Computed values

r²SCAN+rVV10 predicts that a free-standing (-111) slab of monoclinic (P21/c) HfO2 with 6 cation layers (bare, doped with 2 Sc for Hf and 1 O vacancy per 44 Å² cell, dopants in the second cation layer) (remark: not checked against measurements) has a solution energy (taking up bixbyite Sc2O3 and giving off monoclinic HfO2) of 0.719 eV per Sc and a change in vacuum-level offset upon doping (face nearer the dopants minus far face) of 0.03 eV.